Q: What does r²SCAN give for Re on Ta's site in Ta2AlC [P63/mmc]?
A: The magnetic moment on the Re atom is 0 Bohr magnetons, the trace of the relaxation volume tensor is -3.4 Å3, the shortest rhenium-carbon distance is 2.15 angstrom and the shortest rhenium-aluminum distance is 2.77 angstrom.